Calculated properties

[r2SCAN+rVV10] hexafluoroacetylacetone (enol) adsorbed on bare β-Si3N4(0001), coverage 0.67 per nm², intact (remark: the surface is metastable, as it has a lower form; at best metastable, as a reacted form is lower in r2SCAN+rVV10): length of the shortest adsorbate-to-surface C-Si bond = 1.89 angstrom, length of the shortest adsorbate-to-surface O-Si bond = 1.71 angstrom, length of the shortest adsorbate-to-surface C-N bond = 1.43 angstrom
[rev-vdW-DF2//r2SCAN+rVV10] CO on chlorinated α-phase Al2O3(0001), terminal Cl density 5.1 nm⁻², bridging OH density 5.1 nm⁻², coverage 0.73 per nm², intact (remark: not checked against measurements): adsorption energy, negative when adsorption is favourable = -0.22 eV
[optB88-vdW//rev-vdW-DF2] *MoO2Br2 → *MoO2Br + *Br on CO*-precovered Mo(110), 10.7 CO* nm⁻², 1.12 nm² cell (remark: the same calculation in rev-vdW-DF2 missed its lab check on clean surfaces' barriers; it may split as it lands; the saddle has no imaginary mode on a rigid slab): E_TS − E_IS, with the adsorbed reactant as initial state = 0.53 eV
[optB86b-vdW on r2SCAN geometries] TiB2 (titanium diboride) in P6/mmm, #191, Sn_{Ti} defect (remark: not checked against measurements; may not be converged with the cell's size): dissolution energy of Sn with elemental bulk Sn and Ti as reference states = 7.70 eV
[r2SCAN+rVV10] one Br atom on free-standing pristine monolayer 1H-WS2, at the transition state for passing through (remark: bonds of the sheet break open; new bonds form within the sheet): net spin magnetic moment μ_s = 1 Bohr magnetons
[HSE06 + transition-state theory with a kT/h prefactor] an O vacancy near the interface of SiO2 on Si(110), 0.1 Å into the Si from interface 1, total charge 0, reaction: Si-Si + H2 → Si-H + H-Si (remark: one path at one site in one model; not checked against measurements): log10 k_f (k_f in s⁻¹, ZPE-corrected) at 125 °C = -15.5, log10 k_f (k_f in s⁻¹, ZPE-corrected) at 400 °C = -3.6, log10(k_rev/s⁻¹) with zero-point energy correction at 125 °C = -17.6, log10(k_rev/s⁻¹) with zero-point energy correction at 400 °C = -4.9
[RPBE on r2SCAN+rVV10 geometries] a shorted capacitor of wurtzite Al0.67Sc0.33N (0001) between Ru(0001) electrodes, 8 cation planes thick, ordered alloy with zigzag chains of the rarer cation, hcp Ru strained to fit the film, abrupt single-domain model, with 1/3 N removed for each outermost cation at its top interface, polarized away from the top interface (remark: not checked against measurements): out-of-plane internal field E_int in the film (positive if parallel to the polarization) = 2.3 MV/cm
[r²SCAN] WO3 (tungstic oxide) in P21/c, #14, Cd_{W} defect: local magnetic moment on the Cd atom in charge state +4, within its PAW sphere = 0.01 Bohr magnetons, local magnetic moment on the Cd atom in charge state +3, within its PAW sphere = 0.00 Bohr magnetons, local magnetic moment on the Cd atom in charge state +1, within its PAW sphere = 0.02 Bohr magnetons
[binary-encounter-Bethe (BEB) theory on G0W0 levels//ωB97X-D3(BJ)] gaseous AlBr3(PMe3), name: tribromo(trimethylphosphine)aluminium (remark: not checked against measurements): electron energy at which the ionization cross section peaks = 62 eV
[RPBE on rescaled PBEsol geometries] Co in P63/mmc, free-standing 1.19 nm diameter [10-10] nanowire, 46 atoms per repeat, 300 K, current along the wire (remark: not checked against measurements; a lower magnetic state may have been missed): Sharvin conductance = 12.3 G₀, ballistic conductance per unit area = 0.814 ×10¹⁵ S/m², specific ballistic conductance (G/A) divided by its bulk value = 0.786, (σ/τ)/(σ/τ)_bulk at equal constant τ = 0.720, G↑/(G↑ + G↓) in the ballistic limit (↑ = majority spin) = 57 %
[DD-r2SCAN] rhombohedral perovskite lanthanum aluminum oxide, N_{O} defect, net spin 1 μB at charge +4 and 0 μB at charge +3 (remark: it has rearranged away from the named sites): configuration coordinate displacement ΔQ for the +4/+3 transition = 2.90 amu^½ Å, peak atomic displacement for the +4/+3 charge-state pair = 0.24 angstrom
[RPBE//rev-vdW-DF2] PH3 adsorbed on the Rh(100) surface (remark: the same calculation in rev-vdW-DF2 missed its lab check): surface binding energy of the adsorbate, E_b (negative if bound) = -1.19 eV
[r2SCAN on r2SCAN+rVV10 geometries] t-HfO2 (110) slab in vacuum (P42/nmc, 6 cation layers), indexed on a 3.6 × 3.6 × 5.2 Å cell, with 2 NH3 taken up on each face per 26 Å² cell (remark: not checked against measurements; it may have no barrier to the lower form; only metastable): surface energy γ (mean of both faces, relative to the crystal and free NH3 at 0 K) = 0.98 J/m2, E_rel w.r.t. monoclinic P21/c bulk and NH3(g) at 0 K = 412.7 meV per cation
[r²SCAN] TaSi2 (tantalum disilicide) in P6222, #180, unsupported 1.09-nm-thick nanosheet with (0001) faces, made, 5 atomic layers (remark: this method missed its lab check on elements' work functions): workfunction ϕ = 4.18 eV
[r²SCAN] indium gallium oxide (amorphous, 2 In per 1 Ga), O atom (bonded to 4 In; 3.49 Å from the defect) at interstitial H (charge +1; as a hydroxyl; nearest metals In at 2.6 Å, In at 2.6 Å, In at 2.8 Å, Ga at 2.8 Å and Ga at 3.0 Å) (remark: not checked against measurements; a learned potential made the glass; without the cell's charged background, about 0.2 eV higher per unit of positive charge; with the core hole its sign may differ): initial-state O 1s binding energy relative to the average for oxygen in the defect-free film = 0.61 eV, initial-state contribution to the O 1s binding energy shift, referenced to the same atom with no defect present = 0.41 eV
[rev-vdW-DF2] bare W(110), ordered monolayer of the thiol C18H38S (R-SH → RS* + ½ H2, R = octadecyl), 4.72 molecules per nm², 1 per cell: n(gauche) for the tail bonds = 0 per cell, average number of bonds anchoring the adsorbate to the surface = 3 per molecule, mean bonding distance between sulfur in the molecule and tungsten in the surface = 2.48 angstrom